{"compound": "monoclinic Sn₂AgCuSc₂S₆", "space_group": "Cm", "system": "+2% [100] uniaxial strain, lateral dimensions fixed", "method": "r²SCAN", "energy difference ΔE with respect to the unstrained lattice [meV atom⁻¹]": 1.404, "applied uniaxial stress (σ > 0 for tension) [GPa]": 1.014}
{"compound": "trigonal TiSi₃C₄", "space_group": "P3m1", "system": "uniaxially strained by +2.4% along [11̄00]", "method": "GAM", "energy difference ΔE with respect to the unstrained lattice [meV atom⁻¹]": 7.253, "applied uniaxial stress (σ > 0 for tension) [GPa]": 9.089}
{"compound": "tetragonal TlCs₄Cl₅", "space_group": "I4", "system": "uniaxially strained by -2.4% along [100]", "method": "GGA-PBEsol", "energy difference ΔE with respect to the unstrained lattice [meV atom⁻¹]": 1.535, "applied uniaxial stress (σ > 0 for tension) [GPa]": -0.522}
{"compound": "rhombohedral TiSrO₃", "space_group": "R3̄", "system": "+1.5% isotropic strain within the (101̄0) plane", "method": "PET-OMAD-S+D3(BJ) (machine-learned potential)", "energy difference ΔE with respect to the unstrained lattice [meV atom⁻¹]": 3.560, "average in-plane normal stress (+ tensile, − compressive) [GPa]": 2.947}
{"compound": "monoclinic BiInO₄", "space_group": "P2/c", "system": "+3% isotropic strain within the (001) plane", "method": "GGA-PBEsol", "energy difference ΔE with respect to the unstrained lattice [meV atom⁻¹]": 14.85, "average in-plane normal stress (+ tensile, − compressive) [GPa]": 5.758}
{"compound": "monoclinic Bi₄CaSrO₈", "space_group": "Cm", "system": "-1.2% isotropic strain within the (100) plane", "method": "r2SCAN+D4", "energy difference ΔE with respect to the unstrained lattice [meV atom⁻¹]": 1.448, "average in-plane normal stress (+ tensile, − compressive) [GPa]": -1.107}
{"compound": "zinc-blende ZnO", "system": "[001]–[110] shear strain: +3.38%", "method": "r2SCAN+D3(BJ)", "energy difference ΔE with respect to the unstrained lattice [meV atom⁻¹]": 3.268, "shear stress τ [GPa]": 2.239}
{"compound": "trigonal AlInN₂", "space_group": "P3m1", "system": "+0.5% isotropic strain within the (112̄0) plane", "method": "r²SCAN", "energy difference ΔE with respect to the unstrained lattice [meV atom⁻¹]": 0.653, "average in-plane normal stress (+ tensile, − compressive) [GPa]": 1.669}